Calculated properties

PBE predicts that Sn3TiS8 in No. 166 (remark: doubtful: it includes the strain energy of another functional's geometry) has an enthalpy of formation of -0.54 eV atom⁻¹.
PET-OMat-S (machine-learned potential) predicts that BaCaMn2O6 in P4/mmm (remark: not the ground state) has a bulk elastic modulus of 119 GPa.
LDA predicts that CuAsCl4 in No. 12 (same cell size and shape as CuSbCl4) (remark: doubtful: the gap is so narrow that the bands may be crossed or inverted) has a calculated minimum vertical band gap of 0.117 eV.
PBEsol predicts that BaSi2 in No. 191 has a D(E) averaged from about 0.2 eV below to about 0.2 eV above EF of 0.566 states/eV per atom, an average Fermi velocity of 5.555 10⁵ m/s, a Hill shear modulus of 29.14 GPa, an E_VRH of 74.57 GPa, a c11 of 84.77 GPa and a c12 of 53.33 GPa.
PBEsol predicts that TlInTeSe in No. 46 has an atomic volume of 29.5 Å3/atom.
HSE06@PBE predicts that ordered Hf0.5Zr0.5S2 in No. 164 ([1-100] axis strained uniaxially by -1.6%) has a calculated energy gap of 1.59 eV.
MACE-MPA-0 (machine-learned potential) predicts that ordered BaZrSe1.5Te1.5 in No. 187 has a lowest Γ-point phonon frequency excluding acoustic modes (imaginary reported as negative) of -48.45 cm^-1.
LDA gives GaB3As2Sb2 in No. 156 (under an applied pressure of 8 GPa) a D(E) averaged from about 0.2 eV below to about 0.2 eV above EF of 0.061 states/eV per atom.
PBEsol predicts that TiZrPbCaO6 in No. 6 ((010)-plane biaxial strain: +3%, cell clamped out of plane) has a nearest-neighbor distance averaged over all atoms of 2.017 Å, a shortest center-to-vertex distance in the Ti coordination polyhedron of 1.743 Å and a maximum first-shell bond length around titanium of 2.066 Å.
PBE predicts that Li3NbS4 in P-43m has a calculated minimum vertical band gap of 3.034 eV.
PBE predicts that Mn5MgS3Se3 in No. 156 (-3% equibiaxial strain in (10-10)) has a magnetic moment of 2.08 μ_B/atom.
PBEsol predicts that ordered In0.5Ga0.5N in No. 156 (remark: without LO-TO splitting) has a top zone-centre optical mode of 647 cm^-1.
PBEsol predicts that KNi2Se2 in I4/mmm has a lowest Γ-point phonon frequency excluding acoustic modes (imaginary reported as negative) of 50.80 cm^-1.
PBEsol gives ZrSi5C3Ge3 in No. 6 (under an applied pressure of 4 GPa) a D(E) averaged from about 0.4 eV below to about 0.4 eV above EF of 0.298 states/eV per atom.
PBE gives Co3O4 in Fd-3m (-4.5% biaxial strain in the (001) plane) a ρ of 6.305 g/cc, a nearest-neighbor distance averaged over all atoms of 1.891 Å, a shortest center-to-vertex distance in the Co coordination polyhedron of 1.889 Å, a maximum first-shell bond length around cobalt of 1.944 Å and an εzz (z normal to the (001) plane) of 4.910 %. Experimentally, unstrained Co3O4 (Fd-3m) has a density of 6.07 g/cm³ (288 to 298 K).
PET-OMat-S (machine-learned potential) predicts that ordered Ta0.5Nb0.5P in No. 5 (+0.5% equibiaxial strain in (010)) has an atomic volume of 16.1 Å3/atom.